Computed values

DD-PBE0 on HSE06 geometries gives B-site Co (Co_B) in cubic boron nitride in F4̄3m (charge -1, spin 3/2, about Td symmetry, nucleus: Co with 4 N at 1.82 Å, part of the defect and with the most spin) (remark: transition-metal guests' couplings missed their lab check; the orbital term is left out, and may be large) an isotropic ⁵⁹Co hyperfine coupling a of -94.3 MHz and an axial ⁵⁹Co hyperfine coupling b (A∥ = a + 2b) of 0.00 MHz.
r2SCAN on HSE06 geometries predicts that the Zn-Co pair (Zn_Si–Coᵢ) in silicon (charge -1, spin 1, about C3v symmetry, nucleus: Co with 1 Zn at 2.40 Å and 9 Si at 2.48 to 2.78 Å, part of the defect and with the most spin) (remark: transition-metal guests' couplings missed their lab check; the orbital term is left out, and may be large; in a test radical the isotropic part was over 25% off the all-electron value) has an isotropic ⁵⁹Co hyperfine coupling a of -100 MHz and an axial ⁵⁹Co hyperfine coupling b (A∥ = a + 2b) of 10.8 MHz.
HSE06 hybrid DFT predicts that Co on Si's site in Si2N2O in Cmc21 (charge -1, spin 2, about C1 symmetry, nucleus: Co with 1 O at 1.79 Å and 3 N at 1.88 Å, part of the defect and with the most spin) (remark: transition-metal guests' couplings missed their lab check; the orbital term is left out, and may be large) has an isotropic ⁵⁹Co hyperfine coupling a of -137 MHz and an axial ⁵⁹Co hyperfine coupling b (A∥ = a + 2b) of 39.1 MHz.
r2SCAN on HSE06 geometries gives a Co interstitial (Coᵢ) in corundum (aluminum oxide) (charge +2, spin 3/2, about Ci symmetry, nucleus: Co with 6 O at 1.98 to 1.99 Å and 2 Al at 2.25 Å, part of the defect and with the most spin) (remark: transition-metal guests' couplings missed their lab check; the orbital term is left out, and may be large; in a test radical the isotropic part was over 25% off the all-electron value) an isotropic ⁵⁹Co hyperfine coupling a of -144 MHz and an axial ⁵⁹Co hyperfine coupling b (A∥ = a + 2b) of -40.9 MHz.
PBEsol on HSE06 geometries gives Co on Ti's site in tetragonal SrTiO3 in I4/mcm (charge 0, spin 1/2, about C1 symmetry, nucleus: Co with 6 O at 1.82 to 1.95 Å, part of the defect and with the most spin) (remark: transition-metal guests' couplings missed their lab check; some of the distortion may be the host's own; the orbital term is left out, and may be large) an isotropic ⁵⁹Co hyperfine coupling a of -107 MHz and an axial ⁵⁹Co hyperfine coupling b (A∥ = a + 2b) of -146 MHz.